crystal & case & method & remark & result \\
\hline
clean Ru(0001) surface & tris(tert-butoxy)(hydroxy)silane adsorbed, A = 1.01 nm² per cell & transition-state theory on rev-vdW-DF2//r2SCAN+rVV10 & this method missed its lab check on desorption; crowded by its periodic images & Arrhenius activation energy of molecular desorption at 250 °C 1.35 eV; lg(k$_{des}$/s⁻¹), molecular desorption, T = 150 °C 2.1; lg(k$_{des}$/s⁻¹), molecular desorption, T = 250 °C 5.3; lg(k$_{des}$/s⁻¹), molecular desorption, T = 350 °C 7.3; lg(k$_{des}$/s⁻¹), molecular desorption, T = 450 °C 8.8 \\
amorphous SiO2 with 4.1 OH per nm² & TaCl5 adsorbed, 1.45 nm² cell & transition-state theory on HSE06-D3(BJ)//r2SCAN+rVV10 & not checked against measurements; one patch of a glass that a learned potential made; the slab has a lower form & Arrhenius activation energy of molecular desorption at 250 °C 1.14 eV; lg(k$_{des}$/s⁻¹), molecular desorption, T = 150 °C 4.1; lg(k$_{des}$/s⁻¹), molecular desorption, T = 250 °C 6.7; lg(k$_{des}$/s⁻¹), molecular desorption, T = 350 °C 8.4; lg(k$_{des}$/s⁻¹), molecular desorption, T = 450 °C 9.7 \\
amorphous TiO2 with 4.1 OH per nm² & tricarbonyl(trimethylenemethane)ruthenium adsorbed on a full inhibitor layer of bis(dimethylamino)dimethylsilane (bound by SiMe2(NMe2)2 + H* → SiC4H12N* + C2H7N; 2.0 per nm²), less one molecule per cell,, 1.46 nm² cell & transition-state theory on r2SCAN+rVV10 & not checked against measurements; one patch of a glass that a learned potential made; with estimated vibrations & Arrhenius activation energy of molecular desorption at 250 °C 0.67 eV; log10 of the frequency factor for molecular desorption in s⁻¹ at 250 °C 17.6; lg(k$_{des}$/s⁻¹), molecular desorption, T = 150 °C 9.6; lg(k$_{des}$/s⁻¹), molecular desorption, T = 250 °C 11.1; lg(k$_{des}$/s⁻¹), molecular desorption, T = 350 °C 12.1 \\
clean W(110) surface & MoOCl4 adsorbed on a full inhibitor layer of acetic acid (bound by AcOH → C2H3O2* + ½ H2; 7.4 per nm²), less one molecule per cell,, A = 1.48 nm² per cell & transition-state theory on optB88-vdW//r2SCAN+rVV10 & not checked against measurements; each molecule is taken to wait as the bound ion; the adsorbed precursor is ionized, so this holds only at about one per cell; with estimated vibrations & Arrhenius activation energy of molecular desorption at 400 °C 2.14 eV; lg(k$_{des}$/s⁻¹), molecular desorption, T = 250 °C -4.1; lg(k$_{des}$/s⁻¹), molecular desorption, T = 400 °C 0.6; lg(k$_{des}$/s⁻¹), molecular desorption, T = 550 °C 3.5 \\